First-principles data

## rhombohedral ordered K<sub>0.5</sub>Li<sub>0.5</sub>TaO<sub>3</sub> (space group R3)
DFT-r2SCAN results
conduction-band effective mass: 0.77 m0

## cubic lithium zinc phosphide (LiZnP) (space group F-43m), biaxial ε<sub>∥</sub> = +1%, (001) plane
DFT-PBEsol results
remark: doubtful: the result may have an error that comes from the set-up or the analysis
conduction-band effective mass: 0.32 m0

## rhombohedral yttrium monoaluminate (YAlO<sub>3</sub>) (space group R32)
DFT-PBE results
conduction-band effective mass: 0.48 m0

## rhombohedral InAlO<sub>3</sub> (space group R32), ε = +2.25% along [1-100], all other strain components zero
DFT-PBEsol results
conduction-band effective mass: 0.25 m0

## trigonal Sr<sub>3</sub>Hf<sub>2</sub>SnO<sub>9</sub> (space group P-3m1), biaxial ε<sub>∥</sub> = +0.8%, (0001) plane
WC results
conduction-band effective mass: 0.38 m0

## trigonal Mg<sub>3</sub>Cd<sub>3</sub>SeTe<sub>5</sub> (space group P3m1), biaxial ε<sub>∥</sub> = +3.6%, (10-10) plane
GLLB-SC results
conduction-band effective mass: 0.16 m0

## defect chalcopyrite ZnGa2S4 (space group I-4), +1% uniaxial strain along [100], other dimensions held
DFT-r2SCAN results
conduction-band effective mass: 0.24 m0

## In<sub>6</sub>Se<sub>5</sub>S, atomically thin sheet, +2% uniaxial strain along the shortest lattice vector
DFT-PBEsol results
conduction-band effective mass: 0.18 m0